Calculated properties

Q: What does HSE06 give for a Ti(i) center in GaAs (charge +2, spin 1, about C3v symmetry)?
A: The combined contribution of all arsenic atoms to the net spin magnetisation is 0.24 electrons, the combined contribution of all gallium atoms to the net spin magnetisation is 0.13 electrons and the combined contribution of all titanium atoms to the net spin magnetisation is 1.63 electrons.